CsLiMnTe2 (space group I-4m2) by r2SCAN (remark: not the ground state) => largest local magnetic moment (spin contribution) 4.554 μB
PbCdSn2Te3Se (space group Pmmm) by PBEsol => bulk elastic modulus 50 GPa
Li4Sr2AsPH2 (space group Amm2) by TM => average electron effective mass 0.83 m₀
Mg2Ni3O8 (space group C2/m), N(O) (next to 1 Mg and 2 Ni), substituted fraction x = 1/16 by r2SCAN+rVV10 => total magnetization of the cell 1 μB, largest local magnetic moment (spin contribution) 0.749 μB
Janus SnSSe (space group P3m1), Sn(Se)^{×}, 27-atom supercell, elemental reference states by rev-vdW-DF2 (remark: doubtful) => ΔEf 0.92 eV
YNiZn3 (space group P2_1/m) by r2SCAN => lowest q = 0 optical phonon frequency ν_opt (minus sign if imaginary) 59.76 cm-1
La6NiSn2 (space group Fm-3m), (111)-oriented surface, t_film = 17.6 Å by SG4 => mean density of states in a window of roughly ±0.2 eV centred on EF 1.180 states/eV per atom
LaAg4Sn (space group F-43m), Pb(Sn), 12.5% Pb doping by BEEF-vdW => mean density of states in a window of roughly ±0.4 eV centred on EF 0.564 states/eV per atom
Sc4ZnC2Bi (space group P-6m2), (11-20)-oriented surface, t_film = 8.4 Å by HSE06 => mean density of states in a window of roughly ±0.2 eV centred on EF 0.499 states/eV per atom
AuAgC4N4 (space group P2/c), As(N) (site 2 of 2), substituted fraction x = 1/16 by r2SCAN => substitutional energy 2.15 eV
6R-tantalum diselenide, Sn(Ta) (site 2 of 2), substituted fraction x = 1/8 by LDA (remark: doubtful: it includes the strain energy of another functional's geometry) => substitutional energy 3.43 eV
NiAs-type niobium monosulfide, (10-10)-oriented surface, t_film = 14.1 Å by PBEsol => work function φ 4.27 eV
Ga3P2As (space group Pmn2_1), Si(As), substituted fraction x = 1/4 by r2SCAN => length of lattice vector a 3.883 Å, b 11.71 Å, unit-cell edge length c 5.540 Å, mean dopant–neighbour distance over the 4 closest atoms 2.382 Å, volume change per atom -0.275 %
beta-W-type Nb3In, Mn(Nb), substituted fraction x = 1/24 by r2SCAN => length of lattice vector a 5.302 Å, mean dopant–neighbour distance over the 14 closest atoms 3.093 Å, volume change per atom -0.259 %
ordered GaSe0.125S0.875 (space group Cm) by rev-vdW-DF2 => cell volume per atom 22.2 Å3/atom
Pb3SnSSe3 (space group Cm) by PBEsol (remark: doubtful: it relaxed to a cell whose proportions differ from the given one's by over 8%) => bulk elastic modulus 55 GPa
Fr2TaSCl5 (space group I4mm) by r2SCAN => length of lattice vector a 7.372 Å, unit-cell edge length c 10.87 Å
MnFe2Ni (space group P4mm), (110)-oriented surface, t_film = 6.9 Å by r2SCAN => net magnetization 2.50 μB per atom
InGa3AsBiSb2 (space group Fmm2) by PBEsol => ΔEf -0.08 eV/atom
ordered Mg0.5Hg0.5Se (space group Cm), (010)-oriented surface, t_film = 4.3 Å by LDA => E_vac − E_VBM 6.14 eV
PbCd2Hg2Se5 (space group P1), Hg(Se)^{×} (next to 3 Cd and 1 Hg), calculated in a cell of 30 atoms by PBEsol => theoretical largest gap near EF 0.788 eV, theoretical E_gap (HOMO-LUMO) 0.788 eV
TaMn4Al3 (space group P4/mmm), (110) surface, 10.6 Å film by SOGGA (remark: doubtful: it includes the strain energy of another functional's geometry) => surface energy 2.08 J/m^2
SrAuP (space group P213), K substituting for Sr, 1 in 8 by r2SCAN+rVV10 (remark: doubtful: it includes the strain energy of another functional's geometry) => substitutional energy 1.70 eV
Ti2Se3 (space group R-3), Sn(Ti) (site 3 of 3), 25% Sn doping by PBEsol (remark: doubtful: the average over energy may be far from the value at the Fermi level itself, and can even change the other way) => mean density of states in a window of roughly ±0.4 eV centred on EF 0.669 states/eV per atom